Simulation summary

According to MACE-MPA-0 (machine-learned potential), CuMg4Se5 [Immm] has a B0 of 62 GPa.
According to MACE-MPA-0 (machine-learned potential), Al2PbRb2Sn [P4mm] has a B0 of 17 GPa.
According to SevenNet-l3i5 (machine-learned potential), ZrRuFeSn [P-43m] has a B0 of 178 GPa.
According to HSE06 hybrid DFT, A15 SnTa3 has a B0 of 193 GPa.